Compound & Symmetry & Theory & Density of states within about 0.4 eV of the Fermi energy [states/eV per atom] & Spin polarization near the Fermi level [%] & Modulus of rigidity (Hill average) [GPa] & Young's modulus E in the Hill approximation [GPa] & Highest spin moment of any atom [Bohr magnetons] & Poisson's ratio (Hill) \\
\hline
MnFe$_{5}$Ni$_{6}$ intermetallic & Cmmm, No. 65 & DFT (PBEsol) & 1.001 & -0.15 & 99.42 & 254.4 & 2.745 & 0.280 \\